First-principles data

LDA predicts that Ti<sub>2</sub>Ag in I4/mmm, tetragonal (-1% uniaxial strain along [100]) has a lowest optical-branch frequency at the BZ center (negative for an imaginary mode) of 130.0 cm-1.